{"compound": "tetragonal Ba-Sr-Ca-Li compound BaSrCa2Li", "space_group": "#123", "method": "DFT-PBEsol", "minimum optical phonon frequency ω_min at the Γ point (imaginary modes negative) [1/cm]": 13.16}
{"compound": "Ti2MoZr6N3", "space_group": "C2/m", "system": "-3% uniaxial strain along [010], other dimensions held", "method": "DFT-PBEsol", "minimum optical phonon frequency ω_min at the Γ point (imaginary modes negative) [1/cm]": 80.11}
{"compound": "tetragonal CuAu2AsTe4", "space_group": "#121", "method": "DFT-HSE06", "minimum optical phonon frequency ω_min at the Γ point (imaginary modes negative) [1/cm]": 31.16}
{"compound": "ScAg2Zn3", "space_group": "P6/mmm", "method": "DFT-PBEsol", "minimum optical phonon frequency ω_min at the Γ point (imaginary modes negative) [1/cm]": -28.70}
{"compound": "monoclinic SnGeSe4", "space_group": "#5", "system": "-2% uniaxial strain along [100]", "method": "PET-OMat-S (machine-learned potential)", "minimum optical phonon frequency ω_min at the Γ point (imaginary modes negative) [1/cm]": 41.94}
{"compound": "rhombohedral YGaN2 (yttrium gallium nitride)", "space_group": "#160", "method": "DFT-r2SCAN", "minimum optical phonon frequency ω_min at the Γ point (imaginary modes negative) [1/cm]": 13.53}
{"compound": "orthorhombic Y-Ni-Ga compound YNi4Ga", "space_group": "#65", "system": "on the lattice of YNi4Si", "method": "DFT-r2SCAN", "minimum optical phonon frequency ω_min at the Γ point (imaginary modes negative) [1/cm]": 113.2}
{"compound": "orthorhombic Sn3MgO4 (tin magnesium oxide)", "space_group": "#38", "system": "+4.5% shear strain between [010] and [100]", "method": "DFT (LDA)", "minimum optical phonon frequency ω_min at the Γ point (imaginary modes negative) [1/cm]": 73.77}
{"compound": "BaAl2Cd2", "space_group": "I4/mmm", "method": "DFT-PBEsol", "minimum optical phonon frequency ω_min at the Γ point (imaginary modes negative) [1/cm]": 53.15}
{"compound": "Rh3Ir", "space_group": "Pm-3m", "system": "+3% uniaxial strain along [001], other dimensions held", "method": "DFT-r2SCAN", "minimum optical phonon frequency ω_min at the Γ point (imaginary modes negative) [1/cm]": 136.8}
{"compound": "KScIn2Br6", "space_group": "R3", "method": "DFT-r2SCAN", "minimum optical phonon frequency ω_min at the Γ point (imaginary modes negative) [1/cm]": 30.08, "average high-frequency dielectric constant": 3.786, "direction-averaged n(0)": 1.946}
{"compound": "hexagonal Li-Ba-Bi compound LiBaBi", "space_group": "#194", "method": "DFT-PBEsol", "minimum optical phonon frequency ω_min at the Γ point (imaginary modes negative) [1/cm]": 51.92}
{"compound": "rhombohedral AuCoS2 (gold cobalt sulfide)", "space_group": "#166", "method": "DFT-HSE06", "minimum optical phonon frequency ω_min at the Γ point (imaginary modes negative) [1/cm]": 94.06}
{"compound": "GaAl2B2P5", "space_group": "Imm2", "method": "PET-OMAD-S (machine-learned potential)", "minimum optical phonon frequency ω_min at the Γ point (imaginary modes negative) [1/cm]": 88.49, "average lattice thermal conductivity at 300 K [W/(m K)]": 31.91, "isotropic average of the lattice thermal conductivity tensor at 300 K in the absence of isotopic disorder [W/(m K)]": 32.84}
{"compound": "PbBe3TeSSe2", "space_group": "Cm", "method": "MACE-MPA-0 (machine-learned potential)", "minimum optical phonon frequency ω_min at the Γ point (imaginary modes negative) [1/cm]": 65.53}
{"compound": "tetragonal GaAl2P2Sb", "space_group": "#119", "method": "PET-OMat-S (machine-learned potential)", "minimum optical phonon frequency ω_min at the Γ point (imaginary modes negative) [1/cm]": 73.93, "average lattice thermal conductivity at 300 K [W/(m K)]": 22.51, "κph(300 K) perpendicular to the c axis [W/(m K)]": 26.61, "isotropic average of the lattice thermal conductivity tensor at 300 K in the absence of isotopic disorder [W/(m K)]": 23.08}